Computed values

Calculations on the Ta_Sn defect (site 2 of 3) in ordered Sn0.5Si0.5C (P3m1, no. 156) (1 out of 9) with SevenNet-0 (machine-learned potential) yield a substitution energy of -2.49 eV.
With GGA-PBE, we obtain for a neutral Ag-on-Sb antisite in beta-AgMgSb (P4/nmm) (24-atom cell, from the pure elements) (remark: doubtful) a defect formation enthalpy ΔHf of 0.52 eV.
With GGA-PBE, we obtain for ZnGeN2 (R3m) a lattice parameter a of 3.224 Å, a unit cell dimension c of 15.97 Å, a density of 5.753 g cm⁻³, a mean nearest-neighbour distance of 1.898 Å and a shortest nearest-neighbor distance of 1.807 Å.
Calculations on the B_P^{0} defect in wurtzite BP (P63mc, no. 186) (36 atoms/cell) with rSCAN (remark: doubtful) yield a M_tot per cell of 0.241 Bohr magnetons and a largest on-site spin moment of 0.029 Bohr magnetons.
Calculations on the C_N defect (site 8 of 8) in ordered Si2.5Ge0.5N4 (Pm, no. 6) (12.5% C substitution) with GGA-PBE yield a M_tot per cell of 1 Bohr magnetons and a largest on-site spin moment of 0.377 Bohr magnetons.
Calculations on Cu2InAlO4 (C2/m, no. 12) with GGA-PBE (remark: without LO-TO splitting) yield a top zone-centre optical mode of 680 cm-1.
With HSE06, we obtain for a (100) film of IrPtSi2 (roughly 7 angstroms thick, using the ordered phase's crystallographic axes, outermost iridium atoms replaced by nickel) a calculated band-gap energy of 0.00 eV.
With PBE+D3(BJ), we obtain for a sheet of Janus PtSSe (1 monolayer) a calculated band-gap energy of 1.54 eV.